Calculated properties

HSE06 gives the C–Si complex (CO–SiZr) in monoclinic zirconia (remark: the host may rearrange around C_O–Si_Zr(+6); C_O–Si_Zr(+6) may not be converged; C_O(+6) may not be converged) a pairing energy (C(O)⁶⁺ + Si(Zr)⁰ -> (C(O)–Si(Zr))⁶⁺, > 0 is attractive) of 2.03 eV.
HSE06 gives the La–Ti complex (LaZr–TiHf) in ordered Hf0.5Zr0.5O2 (Pc) (ordered alloy) a pairing energy (La(Zr)⁰ + Ti(Hf)⁰ -> (La(Zr)–Ti(Hf))⁰, > 0 is attractive) of 0.37 eV, a pairing energy (La(Zr)⁻ + Ti(Hf)⁰ -> (La(Zr)–Ti(Hf))⁻, > 0 is attractive) of 0.24 eV, a pairing energy (La(Zr)⁻ + Ti(Hf)⁻ -> (La(Zr)–Ti(Hf))²⁻, > 0 is attractive) of 0.04 eV and a pairing energy (La(Zr)⁻ + Ti(Hf)²⁻ -> (La(Zr)–Ti(Hf))³⁻, > 0 is attractive) of -0.17 eV.